Computed values

| Formula | Method | Band offset VBM(SrV2O6) − VBM(SnO) [eV] | Band offset CBM(SrV2O6) − CBM(SnO) [eV] |
|---|---|---|---|
| SrV2O6(001) (Pnma) deposited on SnO(001) (P4/nmm) | r2SCAN+rVV10 with HSE06 band edges | -3.45 | 0.52 |